Crystal; Space group; Theory; Result
In2Ti3S8; C2/m; DFT-r2SCAN; "In 5s partial density of states at the Fermi level per eV per In atom 0.029; In 5p partial density of states at the Fermi level per eV per In atom 0.019; Ti 3d partial density of states at the Fermi level per eV per Ti atom 0.27; S 3p partial density of states at the Fermi level per eV per S atom 0.014"
Sr5In4; C2/m; DFT-r2SCAN; "Sr 4d partial density of states at the Fermi level per eV per Sr atom 0.52; In 5s partial density of states at the Fermi level per eV per In atom 0.016; In 5p partial density of states at the Fermi level per eV per In atom 0.87"